Calculated properties

Compound & Symmetry & System & Functional & Remark & Si 2p core-electron binding energy shift ΔCEBE referenced to defect-free bulk (initial-state model, mean of 3 atoms at a distance of 4.8 Å from the defect centre) [eV] \\
\hline
diamond cubic silicon & No. 227 & gallium–copper defect pair ($\mathrm{Ga_{Si}}$–$\mathrm{Cu_{i}}$), charge 0 & r²SCAN & such values missed their lab check; one k-point can split like atoms by about 0.3 eV; the frozen core may make Si's shifts 10 to 20% too large & -0.08 \\